| formula | space group | functional | mass per unit volume [g/cm3] | energy above the lowest-energy combination of other phases [meV/atom] | cohesive energy (E_coh) [eV atom⁻¹] |
|---|---|---|---|---|---|
| BiLuO₃ | R3c, no. 161 | r²SCAN | 9.41 | 42 | 5.56 |